With LAK on r2SCAN geometries, we obtain for an O atom (bonded to 1 In and 2 Ga; 2.35 Å from the defect) at an O vacancy (charge 0; the missing O was bonded to 3 Ga; nearest metals Ga at 1.5 Å, Ga at 1.6 Å, Ga at 2.3 Å, In at 3.5 Å and Ga at 3.7 Å) in amorphous ternary oxide containing indium and gallium in a mole ratio of 1 to 5 (remark: such values missed their lab check; a learned potential made the glass) a quadrupole coupling C_Q of ¹⁷O of 2.50 MHz.
With r2SCAN+rVV10, we obtain for a gain peak (mostly the scissor of CH2 bonded to C and Ga) in the infrared difference spectrum (after less before, reacting groups only, field normal to the surface, 20 cm-1 line width) of the step O-H* + GaEt3 → O-GaEt2* + C2H6 on hydroxylated (1̄11) surface of monoclinic HfO₂ with 2.3 terminal OH/nm² and 2.3 bridging OH/nm² (1.3 nm² cell) (remark: not checked against measurements; the product may have lower forms) an infrared intensity gained (per cell, as that of one line of the same height) of 2.0 km/mol.